DFT results

## Mn2AlO6 (manganese aluminum oxide) (space group P-31m), (10-10) facet, d_slab = 12.2 Å
hybrid DFT (HSE06) results
remark: doubtful: it includes the strain energy of another functional's geometry
surface formation energy: 1.70 J/m^2

## BaUTe4 (barium uranium telluride) (space group C2/m), (100) facet, d_slab = 12.3 Å
DFT-PBEsol results
surface formation energy: 0.43 J/m^2

## (11-20) CdAlSbS surface (space group R3m), d_slab = 8.5 Å
HISS results
remark: doubtful: it includes the strain energy of another functional's geometry
surface formation energy: 0.49 J/m^2

## La2AgIn3 intermetallic (space group P3m1), (11-20) facet, d_slab = 9.8 Å
DFT-PBEsol results
surface formation energy: 1.08 J/m^2

## Ru4RhNi intermetallic (space group P3m1), (11-20) facet, d_slab = 8.0 Å
HISS results
remark: doubtful: it includes the strain energy of another functional's geometry
surface formation energy: 3.32 J/m^2

## FeCu2Al4 (space group R-3m), (10-11) surface, 10.5 Å film
DFT (r2SCAN) results
surface formation energy: 1.63 J/m^2

## theta-CuGa2 (space group P4/mmm), (001) surface, 5.8 Å film
WC results
remark: doubtful: it includes the strain energy of another functional's geometry
surface formation energy: 1.01 J/m^2

## Hf3IrAl3Si2 (hafnium iridium aluminum silicide) (space group P-62m), (10-10) facet, d_slab = 17.0 Å
DFT-PBEsol results
surface formation energy: 1.72 J/m^2

## Zr2Sn intermetallic (space group P4/nmm), (100) facet, d_slab = 6.1 Å
hybrid DFT (HSE06) results
remark: doubtful: it includes the strain energy of another functional's geometry
surface formation energy: 1.82 J/m^2

## AgCu3 intermetallic (space group Imma), (110) facet, d_slab = 7.9 Å
DFT (r2SCAN) results
surface formation energy: 1.52 J/m^2

## BaTeSe2 (space group C2/c), (001) surface, 14.4 Å film
DFT-PBEsol results
surface formation energy: 0.29 J/m^2

## Sc4Pd2Ag (space group R-3m), (0001) surface, 14.8 Å film
DFT (r2SCAN) results
surface formation energy: 1.08 J/m^2

## Mn2IrAl (space group F-43m), (110) surface, 8.3 Å film
hybrid DFT (HSE06) results
remark: doubtful: it includes the strain energy of another functional's geometry
surface formation energy: 1.70 J/m^2

## AgAl intermetallic (space group P4/mmm), (100) facet, d_slab = 4.3 Å
hybrid DFT (HSE06) results
remark: doubtful: it includes the strain energy of another functional's geometry
surface formation energy: 0.93 J/m^2

## RbKN4 (rubidium potassium nitride) (space group C2/m), (010) facet, d_slab = 6.7 Å
hybrid DFT (HSE06) results
remark: doubtful: it includes the strain energy of another functional's geometry
surface formation energy: 0.21 J/m^2

## Co2CuAl3 (space group P4/mmm), (110) surface, 6.0 Å film
SOGGA results
remark: doubtful: it includes the strain energy of another functional's geometry
surface formation energy: 2.23 J/m^2

## ScNbRuRh intermetallic (space group F-43m), (110) facet, d_slab = 11.2 Å
DFT-PBEsol results
surface formation energy: 1.91 J/m^2

## ScIn3GaN5 (scandium indium gallium nitride) (space group R3m), (11-20) facet, d_slab = 5.2 Å
hybrid DFT (HSE06) results
surface formation energy: 1.53 J/m^2

## InSn3 intermetallic (space group I4/mmm), (100) facet, d_slab = 7.0 Å
DFT-PBEsol results
surface formation energy: 0.48 J/m^2

## Ca3AgGa3Sn2 intermetallic (space group P-62m), (10-10) facet, d_slab = 12.5 Å
MACE-MPA-0 (machine-learned potential) results
surface formation energy: 0.68 J/m^2

## Ti2VC (space group P63/mmc), (11-20) surface, 5.9 Å film
hybrid DFT (HSE06) results
remark: doubtful: it includes the strain energy of another functional's geometry
surface formation energy: 2.23 J/m^2

## SrAuBi intermetallic (space group P-6m2), (11-20) facet, d_slab = 11.9 Å
hybrid DFT (HSE06) results
remark: doubtful: it includes the strain energy of another functional's geometry
surface formation energy: 0.57 J/m^2

## CaRuSn intermetallic (space group P4/nmm), (100) facet, d_slab = 13.5 Å
BLYP results
remark: doubtful: it includes the strain energy of another functional's geometry
surface formation energy: 0.80 J/m^2

## LaScPt2Zn (space group I-4m2), (100) surface, 6.1 Å film
MS-B86bl results
remark: doubtful: it includes the strain energy of another functional's geometry
surface formation energy: 1.19 J/m^2